Computed values

According to DFT (PBEsol), the $\mathrm{v_{Ru}}$[0] defect in Ta$_2$CrRu (Fm$\bar{3}$m) (32 atoms/cell) has an electronic DOS in a window of about ±0.4 eV centered on the Fermi energy of 0.525 states/eV per atom.
According to DFT (PBEsol), the $\mathrm{Mg_{Mn}}$ defect in NbVMn$_2$ (P4/mmm) (with 6.25% magnesium) has an electronic DOS in a window of about ±0.4 eV centered on the Fermi energy of 0.596 states/eV per atom.
At the r2SCAN+SOC level, CaPt$_2$Zn (C2/m) shows an electronic DOS in a window of about ±0.4 eV centered on the Fermi energy of 0.349 states/eV per atom.
According to SOGGA, MgScRuIrZn$_2$ (P1) has an electronic DOS in a window of about ±0.4 eV centered on the Fermi energy of 0.500 states/eV per atom.